r2SCAN+rVV10 run on La4N3F (Cmmm, orthorhombic) finished: volume = 18.1 Å³/atom
r2SCAN+rVV10 run on Ba2Hg (I4/mmm, tetragonal) finished: formation energy = -0.44 eV/atom
r2SCAN+rVV10 run on Cu2Ni3Se8 (R-3m, rhombohedral) finished: shear modulus = 11 GPa, Young's modulus = 32 GPa
an optimally tuned hybrid (PBE-based) run on AgMg2InSe4 (Cm) finished: tuned share of exact exchange at short range = 33.3 %, spread of the Wannier function that it's tuned on = 2.39 Å²